Calculated properties

WMoPt2 (space group Cmmm) by r²SCAN => theoretical band-gap energy 0.00 eV